{"compound": "Al2InGa3P6", "space_group": "Cm", "method": "hybrid DFT (HSE06)", "remark": "doubtful: it includes the strain energy of another functional's geometry", "mixing enthalpy with respect to Cm InGaP2 and Cm AlGaP2 [meV per atom]": 0.452}